Computed values

Sc4CoAu3 (space group P4/mmm) | r2SCAN meta-GGA | mean atoms-in-molecules (AIM) basin volume for Sc 11.0 Å^3 | mean atoms-in-molecules (AIM) basin volume for Co 22.0 Å^3 | mean atoms-in-molecules (AIM) basin volume for Au 27.3 Å^3
LaScGe (space group I4/mmm) | r2SCAN meta-GGA | mean atoms-in-molecules (AIM) basin volume for La 27.0 Å^3 | mean atoms-in-molecules (AIM) basin volume for Sc 16.4 Å^3 | mean atoms-in-molecules (AIM) basin volume for Ge 34.8 Å^3
MnNiAs (space group P-62m) | r2SCAN meta-GGA | mean atoms-in-molecules (AIM) basin volume for Mn 11.2 Å^3 | mean atoms-in-molecules (AIM) basin volume for Ni 11.9 Å^3 | mean atoms-in-molecules (AIM) basin volume for As 17.9 Å^3
C8H6N3NaO2 (space group C2/c) | r2SCAN+rVV10 | mean atoms-in-molecules (AIM) basin volume for Na 8.9 Å^3 | mean atoms-in-molecules (AIM) basin volume for C 9.4 Å^3 | mean atoms-in-molecules (AIM) basin volume for O 17.5 Å^3 | mean atoms-in-molecules (AIM) basin volume for N 12.9 Å^3 | mean atoms-in-molecules (AIM) basin volume for H 6.2 Å^3
FrS2AtO8 (space group C2/m) | r2SCAN meta-GGA | mean atoms-in-molecules (AIM) basin volume for Fr 40.6 Å^3 | mean atoms-in-molecules (AIM) basin volume for S 3.8 Å^3 | mean atoms-in-molecules (AIM) basin volume for At 28.7 Å^3 | mean atoms-in-molecules (AIM) basin volume for O 17.4 Å^3
HfCuAu4 (space group C2/m) | r2SCAN meta-GGA | mean atoms-in-molecules (AIM) basin volume for Hf 12.5 Å^3 | mean atoms-in-molecules (AIM) basin volume for Cu 12.1 Å^3 | mean atoms-in-molecules (AIM) basin volume for Au 19.6 Å^3
Ca2NiPd4As3 (space group P-4m2) | r2SCAN meta-GGA | mean atoms-in-molecules (AIM) basin volume for Ca 13.8 Å^3 | mean atoms-in-molecules (AIM) basin volume for Ni 14.6 Å^3 | mean atoms-in-molecules (AIM) basin volume for Pd 20.0 Å^3 | mean atoms-in-molecules (AIM) basin volume for As 20.5 Å^3
Mg5Pd3Ag (space group P63/mcm) | r2SCAN meta-GGA | mean atoms-in-molecules (AIM) basin volume for Mg 6.1 Å^3 | mean atoms-in-molecules (AIM) basin volume for Pd 33.3 Å^3 | mean atoms-in-molecules (AIM) basin volume for Ag 23.1 Å^3
Ru5Pt4 (space group I4/mmm) | r2SCAN meta-GGA | mean atoms-in-molecules (AIM) basin volume for Ru 13.1 Å^3 | mean atoms-in-molecules (AIM) basin volume for Pt 15.8 Å^3
KCu3P3O8F6 (space group C2/c) | r2SCAN+U | mean atoms-in-molecules (AIM) basin volume for K 20.9 Å^3 | mean atoms-in-molecules (AIM) basin volume for Cu 9.2 Å^3 | mean atoms-in-molecules (AIM) basin volume for P 2.8 Å^3 | mean atoms-in-molecules (AIM) basin volume for O 15.2 Å^3 | mean atoms-in-molecules (AIM) basin volume for F 15.6 Å^3
Sr2NiAg (space group Amm2) | r2SCAN meta-GGA | mean atoms-in-molecules (AIM) basin volume for Sr 22.9 Å^3 | mean atoms-in-molecules (AIM) basin volume for Ni 32.6 Å^3 | mean atoms-in-molecules (AIM) basin volume for Ag 35.8 Å^3
KGa(SeO3)2 (space group Pnma) | r2SCAN meta-GGA | mean atoms-in-molecules (AIM) basin volume for K 20.1 Å^3 | mean atoms-in-molecules (AIM) basin volume for Ga 7.0 Å^3 | mean atoms-in-molecules (AIM) basin volume for Se 14.1 Å^3 | mean atoms-in-molecules (AIM) basin volume for O 15.3 Å^3
YInGa2S6 (space group C2/c) | r2SCAN meta-GGA | mean atoms-in-molecules (AIM) basin volume for Y 14.5 Å^3 | mean atoms-in-molecules (AIM) basin volume for In 15.6 Å^3 | mean atoms-in-molecules (AIM) basin volume for Ga 12.7 Å^3 | mean atoms-in-molecules (AIM) basin volume for S 28.8 Å^3
C15H17N3O3S (space group P-1) | r2SCAN+rVV10 | mean atoms-in-molecules (AIM) basin volume for C 9.0 Å^3 | mean atoms-in-molecules (AIM) basin volume for H 6.0 Å^3 | mean atoms-in-molecules (AIM) basin volume for O 15.5 Å^3 | mean atoms-in-molecules (AIM) basin volume for N 12.6 Å^3 | mean atoms-in-molecules (AIM) basin volume for S 30.9 Å^3
Zr3TcZn2 (space group P4/mmm) | r2SCAN meta-GGA | mean atoms-in-molecules (AIM) basin volume for Zr 15.6 Å^3 | mean atoms-in-molecules (AIM) basin volume for Tc 22.8 Å^3 | mean atoms-in-molecules (AIM) basin volume for Zn 19.9 Å^3
Zr4RhPd (space group P4/mcc) | r2SCAN meta-GGA | mean atoms-in-molecules (AIM) basin volume for Zr 18.6 Å^3 | mean atoms-in-molecules (AIM) basin volume for Rh 22.9 Å^3 | mean atoms-in-molecules (AIM) basin volume for Pd 22.8 Å^3
TlSnCl3 (space group R-3) | r2SCAN+rVV10 | mean atoms-in-molecules (AIM) basin volume for Tl 31.0 Å^3 | mean atoms-in-molecules (AIM) basin volume for Sn 28.6 Å^3 | mean atoms-in-molecules (AIM) basin volume for Cl 31.9 Å^3
CaPd4Ga2Al (space group R-3m) | r2SCAN meta-GGA | mean atoms-in-molecules (AIM) basin volume for Ca 13.7 Å^3 | mean atoms-in-molecules (AIM) basin volume for Pd 21.3 Å^3 | mean atoms-in-molecules (AIM) basin volume for Ga 15.3 Å^3 | mean atoms-in-molecules (AIM) basin volume for Al 5.9 Å^3
C21H14N2O3 (space group P-1) | r2SCAN+rVV10 | mean atoms-in-molecules (AIM) basin volume for C 9.8 Å^3 | mean atoms-in-molecules (AIM) basin volume for H 6.3 Å^3 | mean atoms-in-molecules (AIM) basin volume for O 15.7 Å^3 | mean atoms-in-molecules (AIM) basin volume for N 13.2 Å^3
ordered ZnGa0.5Al4.5 (space group P4/mmm) | r2SCAN meta-GGA | mean atoms-in-molecules (AIM) basin volume for Zn 17.4 Å^3 | mean atoms-in-molecules (AIM) basin volume for Ga 20.1 Å^3 | mean atoms-in-molecules (AIM) basin volume for Al 14.9 Å^3
Y2Au2Bi (space group P4/mbm) | r2SCAN+rVV10 | mean atoms-in-molecules (AIM) basin volume for Y 15.9 Å^3 | mean atoms-in-molecules (AIM) basin volume for Au 28.2 Å^3 | mean atoms-in-molecules (AIM) basin volume for Bi 32.4 Å^3
TiPt2Zn3 (space group C2/m) | r2SCAN meta-GGA | mean atoms-in-molecules (AIM) basin volume for Ti 9.3 Å^3 | mean atoms-in-molecules (AIM) basin volume for Pt 20.3 Å^3 | mean atoms-in-molecules (AIM) basin volume for Zn 12.3 Å^3
YAg5Te4 (space group Immm) | r2SCAN+rVV10 | mean atoms-in-molecules (AIM) basin volume for Ag 23.0 Å^3 | mean atoms-in-molecules (AIM) basin volume for Y 16.9 Å^3 | mean atoms-in-molecules (AIM) basin volume for Te 35.3 Å^3
As2Se3 (space group C2/m) | r2SCAN+rVV10 | mean atoms-in-molecules (AIM) basin volume for As 18.6 Å^3 | mean atoms-in-molecules (AIM) basin volume for Se 27.9 Å^3
Na4Y3ScO8 (space group R-3m) | r2SCAN meta-GGA | mean atoms-in-molecules (AIM) basin volume for Na 8.4 Å^3 | mean atoms-in-molecules (AIM) basin volume for Y 12.3 Å^3 | mean atoms-in-molecules (AIM) basin volume for Sc 8.8 Å^3 | mean atoms-in-molecules (AIM) basin volume for O 16.6 Å^3
Cr4Rh3Pt (space group Pmma) | r2SCAN meta-GGA | mean atoms-in-molecules (AIM) basin volume for Cr 10.3 Å^3 | mean atoms-in-molecules (AIM) basin volume for Rh 16.7 Å^3 | mean atoms-in-molecules (AIM) basin volume for Pt 18.9 Å^3
La2Pt4In3Si (space group P-4m2) | r2SCAN meta-GGA | mean atoms-in-molecules (AIM) basin volume for La 22.7 Å^3 | mean atoms-in-molecules (AIM) basin volume for Pt 25.6 Å^3 | mean atoms-in-molecules (AIM) basin volume for In 18.1 Å^3 | mean atoms-in-molecules (AIM) basin volume for Si 16.6 Å^3
MgIn2GeN4 (space group I-42m) | r2SCAN meta-GGA | mean atoms-in-molecules (AIM) basin volume for Mg 5.5 Å^3 | mean atoms-in-molecules (AIM) basin volume for In 15.2 Å^3 | mean atoms-in-molecules (AIM) basin volume for Ge 9.1 Å^3 | mean atoms-in-molecules (AIM) basin volume for N 15.9 Å^3
BaSrPdSi (space group R3m) | r2SCAN+rVV10 | mean atoms-in-molecules (AIM) basin volume for Ba 42.1 Å^3 | mean atoms-in-molecules (AIM) basin volume for Sr 41.1 Å^3 | mean atoms-in-molecules (AIM) basin volume for Pd 27.7 Å^3 | mean atoms-in-molecules (AIM) basin volume for Si 28.5 Å^3
AuSnSe4 (space group C2/m) | r2SCAN+rVV10 | mean atoms-in-molecules (AIM) basin volume for Au 20.1 Å^3 | mean atoms-in-molecules (AIM) basin volume for Sn 17.2 Å^3 | mean atoms-in-molecules (AIM) basin volume for Se 25.0 Å^3
CaAu9Bi2 (space group P63/mmc) | r2SCAN meta-GGA | mean atoms-in-molecules (AIM) basin volume for Ca 14.9 Å^3 | mean atoms-in-molecules (AIM) basin volume for Au 21.0 Å^3 | mean atoms-in-molecules (AIM) basin volume for Bi 25.1 Å^3
Rb2SiTe3 (space group P-1) | r2SCAN+rVV10 | mean atoms-in-molecules (AIM) basin volume for Rb 30.8 Å^3 | mean atoms-in-molecules (AIM) basin volume for Si 16.4 Å^3 | mean atoms-in-molecules (AIM) basin volume for Te 53.9 Å^3